Calculated properties

1. Ga$_{5}$N$_{4}$P (I$\bar{4}$m2): r2SCAN theoretical energy band gap 0.00 eV
2. Mo-Ir compound MoIr (R$\bar{3}$m): RPA@r2SCAN formation enthalpy -0.14 eV/atom
3. Tl2Co2Ga2O9 (Pbam): PBE+U unit-cell parameter a 7.471 angstrom, unit-cell edge length b 8.461 angstrom, c lattice constant 5.880 angstrom
4. Sr2Pt6Si (C2/m): HSE06 average DOS within approximately ±0.2 eV of the Fermi level 0.247 states/eV per atom
5. TiZrVTe$_{6}$ (titanium zirconium vanadium telluride) (Cm), ε$_{biax}$ = -0.8% in the (001) plane: rVV10 average DOS within approximately ±0.2 eV of the Fermi level 0.600 states/eV per atom, electron spin polarization in an energy window around E$_{F}$ 56.82 %, max. atomic spin moment m$_{s}$ 1.572 Bohr magnetons, E(ε) − E(0) 0.784 meV/atom, mean in-plane normal stress in the tension-positive convention -0.594 GPa
6. ordered In$_{0.25}$Ga$_{0.75}$P (P$\bar{4}$m2), in the InAl$_{3}$P$_{4}$ lattice: PBEsol theoretical energy band gap 1.22 eV
7. Ba$_{3}$Sc$_{4}$O$_{9}$ (barium scandium oxide) (R3), in the Sr$_{3}$Sc$_{4}$O$_{9}$ lattice: DD-r2SCANH theoretical minimum direct band gap 6.080 eV
8. hafnium oxide (Pa$\bar{3}$), in the PtO$_{2}$ lattice: MVS strong optical absorption onset E$_{onset}$ at 10 μm⁻¹ 6.093 eV, R(589 nm) 13.50 %, refractive index at 589 nm 2.162, k at 589 nm 0.000, refractive index at 193 nm 3.253, k at 193 nm 0.489 [expt.: unstrained HfO2 (phase not stated): refractive index = 2.08 (at 480 nm)]
9. Ta-Rh-Fe-Al compound Ta$_{3}$RhFe$_{2}$Al$_{3}$ (P$\bar{6}$2m): PBEsol K$_{0}$ 207 GPa
10. BaSrTiSe$_{4}$ (barium strontium titanium selenide) (P2$_{1}$/m): SevenNet-0 (machine-learned potential) V/N 31.0 A^3/atom
11. Mn-Ir-Ni-Al compound MnIrNiAl (Pmmm): PBEsol+DMFT theoretical energy band gap 0.00 eV
12. IrTi4Al5 (P4/mmm): PBEsol C$_{33}$ 173.9 GPa, C$_{44}$ 119.7 GPa, Poisson's ratio ν$_{H}$ in the Hill approximation 0.249, polycrystalline longitudinal sound velocity 6.573 km/s, S-wave velocity of the polycrystalline material 3.802 km/s, Θ$_{D}$ (elastic) 504.7 K
13. indium nitride (R3m): MVS m$_{h}$* (harmonic average over directions) 0.117 m_e
14. CrRhF$_{6}$ (chromium rhodium fluoride) (P$\bar{3}$1c): r2SCAN V/N 11.3 A^3/atom
15. Sn$_{3}$Ge$_{6}$C (R3m): PET-OMAD-S (machine-learned potential) V/N 23.7 A^3/atom
16. indium tantalate (Pnc2): WC (remark: doubtful: it includes the strain energy of another functional's geometry) energy relative to the P2/c ordering 28.12 meV/atom